LAK on r2SCAN geometries gives an O atom (bonded to 1 In and 2 Ga at 1.83 to 2.23 Å) in a-InGaO (In:Ga = 1:2) (non-defective cell, melt-quench realization 8) (remark: such values missed their lab check; a learned potential made the glass) a quadrupole coupling C_Q of ¹⁷O of -3.46 MHz.
DFT-r2SCAN predicts that an Au atom occupying a Si lattice site in zinc-blende Si$_{0.5}$Ge$_{0.5}$ (an ordered alloy, charge -1, atom: Ge with 3 Si at 2.35 to 2.42 Å and 1 Au at 2.46 Å, 2.5 Å from the defect) (remark: the ground state's spin is unsure) has a Bader charge of Ge (ground state) of -0.08 e and a change in the Bader charge of Ge (from the perfect crystal) of 0.27 e.